Computed values

Crystal & Symmetry & System & Theory & Remark & Result & measured \\
\hline
Ta2Si2CGe3 & Cmm2 & - & DFT-LDA & doubtful: the cell's symmetry or starting geometry may have kept it from a lower structure & volume 15.7 Å³ per atom & - \\
Ba2HfZrSe6 & P-3m1 & - & PET-MAD-S 1.6 (machine-learned potential) & - & single-crystal elastic constant C11 74.16 GPa; single-crystal elastic constant C12 29.81 GPa; single-crystal elastic constant C13 12.95 GPa; single-crystal elastic constant C33 89.72 GPa; single-crystal elastic constant C44 -13.76 GPa & - \\
Al2NP & P3m1 & - & DFT (PBE) & - & heat of formation -0.70 eV atom⁻¹ & - \\
NiClI & - & two-dimensional structure, in-plane εxx = εyy = -1.2% & DFT (PBEsol) & doubtful & E_vac − EF 4.66 eV & - \\
In3Sc5N8 & P3m1 & on the lattice of In3Ga5N8 & DFT (r2SCAN) & - & mean nearest-neighbour (NN) spacing 2.027 Å; mean bond length between the Sc site and its 4 nearest neighbours 2.016 Å & - \\
BaSrZr2O6 & Amm2 & +2.4% uniaxial strain along [001] & DFT (r2SCAN) & - & hole eff. mass (directional harmonic avg.) 1.414 mₑ; strain energy 5.264 meV per atom; applied uniaxial stress (σ > 0 for tension) 4.758 GPa & - \\
In2GaAlS6 & P-6m2 & 4 GPa & PET-OMAD-S (machine-learned potential) & - & wavenumber of the lowest-lying optical phonon at the Brillouin zone centre (negative if imaginary) -132.3 1/cm & - \\
cubic tricesium hexafluoroaluminate & - & - & DFT (PBEsol) & - & electron band mass 0.43 mₑ & - \\
Ni7AuIn4 & P-6m2 & - & DFT (PBEsol) & - & cell length a 4.325 Å; c 10.52 Å; calculated density 10.40 g/cm³; mean nearest-neighbour (NN) spacing 2.517 Å; minimum first-shell coordination distance d_min of Ni 2.497 Å; longest Ni–neighbour distance in the first coordination sphere 2.873 Å & - \\
SnGePb8 & R3m & - & DFT (PBE) & - & DOS near EF (about ±0.2 eV) 0.297 states/eV per atom & - \\
K2GeO3 & C2/c & - & DFT (PBE) & - & volume 19.8 Å³ per atom & - \\
Nd2NiO4 & I4/mmm & under biaxial strain of -1% in the (110) plane & DFT (PBEsol) & - & cell length a 3.821 Å; c 11.74 Å; calculated density 7.965 g/cm³; mean nearest-neighbour (NN) spacing 2.118 Å; minimum first-shell coordination distance d_min of Ni 1.911 Å; longest Ni–neighbour distance in the first coordination sphere 1.911 Å & unstrained Nd2NiO4 (K2MgF4 type, I4/mmm): a = 3.81, c = 12.31 Å \\
Sc2InN3 & Immm & -1.2% biaxial strain in the (001) plane & DFT-LDA & - & calculated lowest direct band-gap energy E_dir 1.462 eV & - \\
Zr2Ir & I4/mcm & (001) in-plane biaxial strain of +1%, no out-of-plane cell relaxation & PET-MAD-S 1.6 (machine-learned potential) & - & strain energy 4.247 meV per atom; mean in-plane stress (negative in compression) 3.280 GPa & - \\
BaSrSi4 & P2/m & +1.5% biaxial strain in the (010) plane & PET-MAD-S 1.6 (machine-learned potential) & - & volume 25.0 Å³ per atom & - \\
Sc2GaAlO6 & Cm & - & DFT (r2SCAN) & - & volume 11.0 Å³ per atom & - \\